Computed values

amorphous SiO2 with a surface OH density of 4.1 nm⁻², etch step (*O)Si(OH)3 + H2O(g) → *OH + Si(OH)4(g) (H2O breaking the last Si-O back bond, with a neighbouring group of the surface as the proton's relay; once the site has reacted with 2 H2O), at the Si that starts bonded to O at 1.61, O at 1.61, O at 1.63 and O at 1.65 Å, whose 1.63 Å bond breaks, 1.45 nm² cell by HSE06-D3(BJ)//r²SCAN+rVV10 (remark: one patch of a glass that a learned potential made; one site of one small amorphous model; the surface is metastable, as it has a lower form) → calculated E_gap (thin slab, incl. surface states, before reaction) 7.34 eV, highest occupied orbital energy of the initial slab on the absolute vacuum scale -8.98 eV, slab LUMO energy vs. vacuum before the reaction step -1.64 eV, calculated HOMO–LUMO gap of the thin slab after the step (including surface states, any gaseous product removed) 7.36 eV, vacuum-aligned highest occupied level of the product slab, free of gaseous products -9.39 eV, E_LUMO − E_vac of the slab (after the step, any gaseous product desorbed) -2.02 eV
H-terminated Si(001)-(2×1), reaction GaCH3(g) + H* → GaH(CH3)* (insertion in a surface bond) at a surface Si atom, 2.36 nm² cell by HSE06-D3(BJ)//r²SCAN+rVV10 (remark: its k-points omit Γ, so the gap may be too wide) → calculated energy gap of the unreacted thin slab including surface states 2.41 eV, top of the slab's occupied states referenced to vacuum before the step -5.63 eV, energy of the slab's lowest unoccupied state relative to the vacuum level before reaction -3.22 eV, calculated E_LUMO − E_HOMO of the thin slab in the TS configuration (surface states counted) 1.94 eV, calculated final-state thin-slab band gap (products adsorbed, surface states included) 2.41 eV
NH2/NH-terminated a-Si3N4 (4.3 NH2 nm⁻², 4.3 NH nm⁻²), etch step (*N)Si(OH)3 + H2O(g) → *NH + Si(OH)4(g) (H2O breaking the last Si-N back bond; once the site has reacted with 2 H2O), at the Si that starts bonded to O at 1.62, O at 1.64, O at 1.64 and N at 1.75 Å, whose 1.75 Å bond breaks, 1.16 nm² cell by HSE06-D3(BJ)//r²SCAN+rVV10 (remark: one patch of a glass that a learned potential made; one site of one small amorphous model; the surface is metastable, as it has a lower form) → calculated E_gap (thin slab, incl. surface states, before reaction) 4.82 eV, highest occupied orbital energy of the initial slab on the absolute vacuum scale -5.97 eV, slab LUMO energy vs. vacuum before the reaction step -1.15 eV, calculated thin-slab energy gap at the reaction saddle point, taking surface states into account 4.66 eV